Computed values

According to vdW-DF3-opt2, BCl3 [P6_3/m] (remark: without LO-TO splitting) has a highest-frequency Γ mode without LO–TO splitting of 900 cm-1.